DFT results

At the r2SCAN meta-GGA level, HfZr5C5 (space group Cm) shows a D_calc of 7.37 g/cm^3, an energy above the convex hull of competing phases of 1 meV per atom, a cohesive energy (E_coh) of 7.61 eV atom⁻¹ and a density of states at the Fermi energy of 0.23 per eV per atom.